* amorphous indium zinc oxide with an atomic In:Zn ratio of 1:5, Zn atom (bonded to 4 O; to 5 O without the defect; 3.90 Å from the defect) at interstitial H (charge -1; as H on metal; nearest metals Zn at 1.7 Å, Zn at 1.7 Å, Zn at 2.6 Å, In at 2.6 Å and In at 3.3 Å): HSE06 on r2SCAN geometries (remark: such values missed their lab check; a learned potential made the glass; usually not the lowest form at this charge) quadrupole coupling C_Q of ⁶⁷Zn -15.0 MHz
* short-circuited TiN(111)/Hf$_{0.5}$Zr$_{0.5}$O$_{2}$(001)/TiN(111) capacitor with a polar Pca2_1 film and Ti-terminated electrodes, 8 cation planes thick, ordered alloy, rock-salt TiN strained to fit the film, single domain, polarization counted from cubic fluorite, with Si in place of all the outermost cations at its top interface, polarized away from the top interface: TASK on r2SCAN+rVV10 geometries (remark: not checked against measurements; an interface reacted; the film became distorted at an interface; the reference film became distorted at an interface) shift of the top interface's electron barrier from the stoichiometric interface's 0.63 eV
* metal–ferroelectric–metal stack (P4mm PbZr$_{0.5}$Ti$_{0.5}$O$_{3}$ (001) film, NiAl (001) electrodes with Ni termination, short-circuited), 17 cation planes thick, ending in (Zr,Ti)O2, ordered alloy, CsCl-type NiAl strained to fit the film, abrupt single-domain model, at the interface that the polarization points away from: r2SCAN+rVV10 (remark: not checked against measurements) distance from the film's outermost cations to the electrode's first plane 2.19 Å, buckling of the electrode's first plane 0.00 Å, Bader charge of the nearer half of the electrode 2.40 e/nm², mean Bader charge of the film's outermost O -1.22 e, greatest height of the film's O beyond its outermost cations 0.31 Å
* a C vacancy near the interface of SiO2 on 4H-SiC(1-100), 2.0 Å into the 4H-SiC from interface 1, at a site bonded to 4 Si: DFT-HSE06 (remark: one site in one model; the defect moves or rebonds away from this site; this method missed its lab check) isotropic Si-29 hyperfine coupling of the atom with the most spin (charge state +1) -275.1 MHz
* hydroxylated α-cristobalite SiO$_{2}$(101) (single silanols, 4.9 OH/nm²), band of the Si-O stretch of OH bonded to Si and Zr (one mode per cell) at the reacting site after the step Zr-O-H* + HfCl4 → Zr-O-HfCl3* + HCl (earlier: ZrCl4 binds at O-H and loses Cl as HCl, then H2O replaces the grafted group's Cl with OH, releasing HCl (three times)), lateral cell size 1.6 nm²: r2SCAN+rVV10 (remark: such values missed their lab check in r2SCAN+rVV10; the product may have lower forms; less sure, as it couples to atoms that were held) harmonic wavenumber 823 cm-1, harmonic wavenumber with D in place of H 794 cm-1
* 3C-SiC (F$\bar{4}$3m, no. 216), Fe substitutional on Si (FeSi), 3C polytype, charge +1, spin 1/2, about D2d symmetry, nucleus: Si with 4 C at 1.88 to 1.89 Å, 5.34 Å from the atom with the most spin, mean of 4 alike: PBEsol on HSE06 geometries (remark: the ground state is unsure; may be spin-contaminated; not a gapped ground state in this method) net spin on the atom (in its Voronoi cell) 0.000 electrons
* hydroxyl-terminated monoclinic-phase ZrO$_{2}$(001) carrying 7.5 bridging OH groups per nm², after 7.5 OH groups per nm² were each replaced by one Br, lateral cell area of 1.07 nm²: r2SCAN+rVV10 mean Bader charge (added Br bonded to 2 Zr) -0.64 e, mean Br-Zr bond length (added Br bonded to 2 Zr) 2.815 Å
* adsorbed SiH$_{2}$CH$_{3}$ on Si-terminated Mo$_{3}$Si(110) carrying 11.1 pre-adsorbed C per nm², simulation cell of 1.35 nm² in the surface plane: r2SCAN+rVV10//rev-vdW-DF2 (remark: the same calculation in rev-vdW-DF2 missed its lab check on clean surfaces; the surface itself rearranges; the layer rearranges into a lower form than its reference; may include a further rebuilding of the surface) formation energy (against CH4(g), SiH4(g) and H2(g)) -0.58 eV, change in adsorption energy from the clean surface (positive if weaker) 0.61 eV
* Ru(0001) with one fcc-bound H atom per top-layer Ru atom, F atom (bonded to C; one of 3 alike) of intact adsorbed CF3, surface coverage 0.99 nm⁻²: PBEsol ΔSCF on r2SCAN+rVV10 geometries (remark: its lab check passed, but had no case like this; at best metastable, as a reacted form is lower) core-level F 1s binding energy (from the Fermi level, calibrated to one measured line) 686.01 eV
* F- and NH-containing amorphous Si$_{3}$N$_{4}$ after atomic rearrangement, one impact of a neutral 50 eV Ar atom, incident at 75° from the normal, on a line that passes 1.95 Å from F 0.4 Å below the top and 1.99 Å from H 0.7 Å above the top, slab at 0 K, depths below the host's highest atom, negative above it: r2SCAN molecular dynamics (remark: one trajectory, not a mean; a learned potential made the glass) kinetic energy of the projectile (at 25.9 fs) 49.95 eV, kinetic energy of the projectile (at 30.1 fs) 49.90 eV, kinetic energy of the projectile (at 55.5 fs) 49.29 eV, kinetic energy of the projectile (at 76.8 fs) 40.39 eV, kinetic energy of the projectile (at 100.2 fs) 40.78 eV, kinetic energy of the projectile (at 127.9 fs) 40.86 eV
* pseudomorphic Al$_{0.25}$Ga$_{0.75}$N layer on a GaN(0001) substrate, N atom (bonded to 4 Ga at 1.95 to 2.00 Å; 3.1 Å from the defect's centre; 6.2 Å into the GaN from the interface at the N face (000-1) of GaN) at an N vacancy (charge 0; spin moment 1 μB; 6.2 Å into the GaN from the interface at the N face (000-1) of GaN) in a stack: PBEsol ΔSCF on HSE06 geometries (remark: atoms' shifts narrowly missed their lab check; one small model of the interface; the alloy is an ordered stand-in) initial-state part of the N 1s shift (relative to the same atom without the defect) 0.15 eV, final-state (screening) part of the N 1s shift (relative to the same atom without the defect) -0.15 eV
* unfunctionalized RuAl(110), ordered monolayer of the phosphonic acid C11H26NO3P (R-PO(OH)2 → RPO3H* + ½ H2, R = 11-aminoundecyl), surface density 3.99 molecules per nm², 1 in each cell: rev-vdW-DF2 (remark: not checked against measurements; r2SCAN+rVV10's magnetism here may be an artefact) reaction energy per molecule (from the uncoated surface and the gas, negative if favourable) -2.83 eV, reaction energy per area (from the uncoated surface and the gas, negative if favourable) -11.3 eV/nm², work function of the uncoated surface 4.95 eV